First-principles data

LAK on r2SCAN geometries run on amorphous Ga-Zn-O with Ga:Zn = 1:1, Ga atom (neighbours O at 1.84, 1.86, 1.89 and 1.97 Å; nearest metal Zn at 3.02 Å; 2.04 Å from the defect) at an O vacancy (charge +2; the missing O was bonded to 2 Ga and 1 Zn; nearest metals Ga at 1.9 Å, Ga at 2.0 Å, Zn at 2.2 Å, Zn at 3.1 Å and Ga at 3.2 Å) (remark: such values missed their lab check; a learned potential made the glass) finished: quadrupole coupling C_Q of ⁷¹Ga = 33.1 MHz, field-gradient asymmetry η = 0.29
LAK on r2SCAN geometries run on amorphous InGaZnO_x (In/Ga/Zn molar ratio 4/1/1), Ga atom (neighbours O at 1.88, 1.90, 1.92 and 1.96 Å; H at 1.79 Å; nearest metal In at 3.11 Å; 1.79 Å from the defect) at an O vacancy holding one H (charge +1; as H on metal; the missing O was bonded to 2 In, 1 Ga and 1 Zn; nearest metals Ga at 2.0 Å, Zn at 2.2 Å, In at 2.4 Å, In at 2.6 Å and In at 2.8 Å) (remark: such values missed their lab check; a learned potential made the glass; the sign means little, as η is near 1) finished: quadrupole coupling C_Q of ⁷¹Ga = -10.4 MHz, field-gradient asymmetry η = 0.99
LAK on r2SCAN geometries run on amorphous In-Ga-O with In:Ga = 1:2, Ga atom (bonded to 5 O; to 6 O without the defect; 3.62 Å from the defect) at interstitial H (charge -1; as a hydroxyl; nearest metals Ga at 2.4 Å, In at 2.5 Å, In at 2.8 Å, Ga at 2.9 Å and Ga at 3.0 Å) (remark: such values missed their lab check; a learned potential made the glass; it may ionize in a larger cell; metals trap two of the electrons, and in HSE06 such forms are almost never as stable as charge +1) finished: quadrupole coupling C_Q of ⁷¹Ga = -30.1 MHz
r2SCAN meta-GGA run on amorphous-phase InGaZnO4, Ga atom (neighbours O at 1.83, 1.84 and 1.86 Å; H at 1.60 Å; nearest metal Zn at 2.87 Å; 1.6 Å from the defect) at an O vacancy holding one H (charge +1; as H on metal; the missing O was bonded to 1 In, 1 Ga and 1 Zn; nearest metals Ga at 1.7 Å, Zn at 2.1 Å, In at 2.3 Å, Zn at 2.8 Å and Zn at 3.0 Å) (remark: such values missed their lab check; a learned potential made the glass) finished: quadrupole coupling C_Q of ⁷¹Ga = -10.5 MHz, field-gradient asymmetry η = 0.82